## chromium oxide trifluoride (CrOF3) [P4_1, #76]
DFT (LDA) results
highest spin magnetic moment among all atomic sites: 1.128 μB

## CoCu3 (11-20) [P-6m2, #187], 7.5 Å film
DFT-PBEsol results
net magnetic moment μ: 0.42 Bohr magnetons per atom

## In2SnS [I-42d, #122], arsenic substitutional on tin (As_Sn), 1 in 8
DFT-r2SCAN results
lattice parameter along the a axis: 6.229 Å
unit cell dimension c: 12.73 Å
mean dopant-site bond length (CN = 4): 2.693 Å
relative change in volume per atom: -0.684 %

## Rh2CuAl8 (010) [C2/m, #12], 13.6 Å film
DFT (LDA) results
density of states N(E) averaged over approximately E_F ± 0.2 eV: 0.294 states/eV per atom

## RhSn4 [C2/m, #12], neutral rhodium-on-tin antisite (Rh_Sn), 30-atom cell, Rh-rich
DFT-PBEsol results
remark: doubtful: the cell, or its vacuum, may be too small for this result
formation enthalpy: 0.47 eV

## Nb4CoIr3 [Pm]
MACE-MPA-0 (machine-learned potential) results
remark: doubtful: the cell and its end members may not have kept one structure
alloy formation enthalpy from the Pnma parent compounds NbCo and NbIr: 12.62 meV/atom

## Ga2AlP2As [Pmm2]
GW (G0W0 from r2SCAN) results
calculated maximum gap around the Fermi energy: 1.927 eV
calculated electronic gap between occupied and empty levels: 1.927 eV

## VBr2I [Cmcm, #63], neutral bromine-site vacancy (v_Br), 32-atom cell, from the pure elements
DFT (LDA) results
remark: doubtful: it includes the strain energy of another functional's geometry
formation enthalpy: 2.86 eV

## dimanganese boride (Mn2B) [I4/mcm, #140], (100) face, 7.5 Å film
DFT-r2SCAN results
density of states N(E) averaged over approximately E_F ± 0.2 eV: 0.641 states/eV per atom
spin polarization P close to the Fermi level: -8.66 %
highest spin magnetic moment among all atomic sites: 3.441 μB

## In5PAs2Sb2 [Imm2, #44], aluminum substitutional on indium (Al_In) (next to 2 P and 2 Sb), 10% Al
DFT-HSE06 results
calculated maximum gap around the Fermi energy: 0.481 eV
calculated electronic gap between occupied and empty levels: 0.481 eV

## BaNCOI [Pnma, #62], arsenic substitutional on carbon (As_C), 1 in 8
DD-RSH-CAM results
remark: doubtful
calculated maximum gap around the Fermi energy: 3.150 eV

## Co2Cu3AgAl4 [Amm2, #38]
DFT-r2SCAN results
net magnetic moment μ: 0.36 Bohr magnetons per atom